## larsenite (O4PbSiZn)
r2SCAN shifted to the HSE06 gap results
index of refraction along a at a wavelength of 589 nm: 1.92
index of refraction along b at a wavelength of 589 nm: 1.94
refractive index at 589 nm for light polarized along c: 1.93
lab value: refractive index = 1.95 (larsenite, at 589 nm, single mean value for anisotropic crystal)

## Cu2RhSn4 (R-3m), Mössbauer hyperfine parameters of 119Sn
DFT-r2SCAN results
average isomer shift relative to CaSnO3 or SnO2: 2.10 mm/s